Compound, Symmetry, Case, Method, Remark, Result
Au2Nb, P6/mmm, "Pd at the Nb position (Pd_Nb), 1 out of 9", r2SCAN, -, cell length a 4.667 angstrom; c 2.739 angstrom; avg. dopant–NN distance (14 neighbors) 2.986 angstrom; lattice volume change on a per-atom basis 0.091 %
ScCuGa2, P4/mmm, "Ti substituting for Sc, 1 in 8", r2SCAN, -, cell length a 3.981 angstrom; c 3.952 angstrom; avg. dopant–NN distance (12 neighbors) 2.763 angstrom; lattice volume change on a per-atom basis -1.390 %
InNi3Y2Ge4, P-4m2, -, r2SCAN, "doubtful: the k-mesh, or the interpolation on it, may be too coarse", cell length a 4.076 angstrom; c 10.31 angstrom
Ti2CAs, R-3m, -, r2SCAN, -, cell length a 3.239 angstrom; c 17.69 angstrom
Ba4Mg2RhCu, P-6m2, -, r2SCAN, -, cell length a 4.661 angstrom; c 17.56 angstrom
Mn5CuS8, I-4m2, "Al at the Mn position (Al_Mn) (4-fold site), 1 out of 10", PBEsol, -, cell length a 6.761 angstrom; c 9.561 angstrom; avg. dopant–NN distance (4 neighbors) 2.253 angstrom; lattice volume change on a per-atom basis 0.732 %
InZnZr2, P4/mmm, -, r2SCAN, -, cell length a 3.081 angstrom; c 8.467 angstrom; ρ 7.494 g/cc; mean distance to the closest neighbouring atom 2.948 angstrom; smallest interatomic separation 2.904 angstrom
tantalum disilicide, P3_112, "Ru at the Si position (Ru_Si), 1 out of 18", r2SCAN, -, cell length a 4.777 angstrom; c 6.613 angstrom; avg. dopant–NN distance (14 neighbors) 2.837 angstrom; lattice volume change on a per-atom basis 0.860 %